DFT results

* Eu3ReB7 (Cmcm): PBE+U formation energy from the elements -0.1 eV per atom
* Co<sub>2</sub>Mn<sub>9</sub>O<sub>16</sub>Zn (C2, #5): PBE+U formation energy from the elements -1.9 eV per atom